Simulation summary

PBEsol on HSE06 geometries gives a substitutional Co impurity in diamond cubic Si (Fd3̄m, cubic) (charge -1, spin 1, about Cs symmetry, nucleus: Si with 4 Si at 2.35 to 2.36 Å, 5.93 Å from the atom with the most spin, mean of 4 alike) (remark: the isotropic part lacks core polarization) a ²⁹Si Fermi contact term of -12.1 MHz and an axial spin-dipolar term b of the ²⁹Si A-tensor (A∥ = a_iso + 2b) of -1.31 MHz.